Computed values

compound, symmetry, system, theory, remark, result
tetragonal Cr-Pt compound Cr2Pt3, I4/mmm, -, PET-OMat-S (machine-learned potential), -, minimum optical phonon frequency ω_min at the Γ point (imaginary modes negative) 69.31 cm^-1
tetragonal Ta-Nb-Au compound Ta2NbAu, P4/mmm, -, DFT-LDA, doubtful: it includes the strain energy of another functional's geometry, ΔHf -0.06 eV per atom
rhombohedral Zn3Cd4S5Te2, R3m, biaxially strained by -0.5% in the (0001) plane, GGA-PBEsol, -, minimum optical phonon frequency ω_min at the Γ point (imaginary modes negative) 16.51 cm^-1
tetragonal lead tantalum oxide (PbTa2O6), P4/mmm, "ε_[001] = +0.75%, uniaxial", HSE, -, calculated band gap Eg 3.27 eV
monoclinic zinc tantalum vanadium oxide (Zn6Ta3VO16), Cm, -, GGA-PBEsol, -, bulk elastic modulus 115 GPa
trigonal Pt2MoSe4Te2, P-3m1, -, rVV10, -, net spin moment 0.27 Bohr magnetons per atom
Cd3ZnSe3Te, Pm, -2.4% biaxial strain in the (010) plane, HSE, -, mean atomic volume 28.3 Å³ per atom
rhombohedral Cr2Ge2STe3, R3m, -, r²SCAN, -, minimum optical phonon frequency ω_min at the Γ point (imaginary modes negative) -68.98 cm^-1
Fr2NbSeCl5, I4mm, -, PET-MAD-S 1.6 (machine-learned potential), -, ΔHf -1.84 eV per atom
monoclinic Ga2Se2S3, C2/m, -, rVV10, -, hole conductivity effective mass (directional harmonic mean) 0.337 m₀; G_VRH 14.36 GPa; polycrystalline Young's modulus (Hill) 36.27 GPa; maximum phonon frequency at Γ (simulation cell) 332.6 cm^-1; VRH Poisson's ratio 0.263
monoclinic cesium rubidium lithium phosphide (Cs3RbLi2P2), Pm, "ε_[100] = +3%, uniaxial", AM05, -, calculated band gap Eg 0.94 eV
orthorhombic Ti2Hf2CN, Cmmm, -, r²SCAN, -, electrical resistivity at 300 K 28.1 micro-ohm cm
B4P3Sb, P3m1, -, HSE, -, mean atomic volume 13.1 Å³ per atom
cubic Cu-Ag compound CuAg, Fd-3m, constrained to the PdAg lattice, HSE12, -, calculated band gap Eg 0.00 eV
orthorhombic magnesium platinum oxide (Mg2PtO4), Cmmm, -, SevenNet-l3i5 (machine-learned potential), -, mean atomic volume 11.4 Å³ per atom
tetragonal magnesium carbide (MgC2), P42/mnm, -, GGA-PBEsol, -, minimum optical phonon frequency ω_min at the Γ point (imaginary modes negative) -104.8 cm^-1; average electronic part of the relative permittivity 4.302; directionally averaged long-wavelength refractive index 2.074; optical birefringence (extraordinary minus ordinary) -0.171
cubic Mn-Cu-Ga compound MnCu2Ga, Fm-3m, -, r²SCAN+SOC, -, net spin moment 0.98 Bohr magnetons per atom
MgHg2Be3S6, Cm, -, HSE, -, calculated band gap Eg 2.60 eV
rhombohedral Sc3BiS2Te4, R3m, -, r²SCAN+D3(BJ)-ATM, -, electron band mass 0.84 m₀
trigonal LuBaO6Br, P312, -, MACE-MPA-0 (machine-learned potential), -, bulk elastic modulus 68 GPa
monoclinic Al3InAsSb3, Cm, -, PBEsol+D3(BJ), -, electron band mass 0.08 m₀
rhombohedral magnesium niobium oxide (Mg3Nb2O8), R-3m, -, BLYP, -, calculated band gap Eg 4.50 eV
Mo3Cr, Pm-3n, -, r²SCAN, -, mean atomic volume 14.8 Å³ per atom
monoclinic GaAlIn3Sc3N8, P2/m, -, r²SCAN+D3(BJ), -, mean atomic volume 11.1 Å³ per atom